DFT results

According to scalar-relativistic CCSD(T), an isolated pair of neutral Sc and Cs atoms (lowest electronic state found, classical scattering by the repulsive part of the potential, by centre-of-mass energy) (remark: not checked against measurements) has a momentum-transfer cross section (at 100 eV) of 5.14 Å², a momentum-transfer cross section (at 300 eV) of 3.02 Å², a momentum-transfer cross section (at 1000 eV) of 1.50 Å² and a momentum-transfer cross section (at 3000 eV) of 0.755 Å².
At the scalar-relativistic LDA level, an isolated neutral Ag–Au atom pair (lowest electronic state found, classical scattering by the repulsive part of the potential, by centre-of-mass energy) (remark: not checked against measurements) shows a momentum-transfer cross section (at 100 eV) of 5.53 Å², a momentum-transfer cross section (at 300 eV) of 3.64 Å², a momentum-transfer cross section (at 1000 eV) of 2.10 Å² and a momentum-transfer cross section (at 3000 eV) of 1.19 Å².
According to scalar-relativistic LDA, an isolated neutral Se–In atom pair (lowest electronic state found, classical scattering by the repulsive part of the potential, by centre-of-mass energy) (remark: not checked against measurements) has a momentum-transfer cross section (at 100 eV) of 4.61 Å², a momentum-transfer cross section (at 300 eV) of 2.98 Å², a momentum-transfer cross section (at 1000 eV) of 1.68 Å² and a momentum-transfer cross section (at 3000 eV) of 0.879 Å².
According to scalar-relativistic ωB97M-V, an isolated pair of neutral Se and Pt atoms (lowest electronic state found, classical scattering by the repulsive part of the potential, by centre-of-mass energy) (remark: not checked against measurements) has a momentum-transfer cross section (at 100 eV) of 4.76 Å², a momentum-transfer cross section (at 300 eV) of 3.17 Å², a momentum-transfer cross section (at 1000 eV) of 1.80 Å² and a momentum-transfer cross section (at 3000 eV) of 1.00 Å².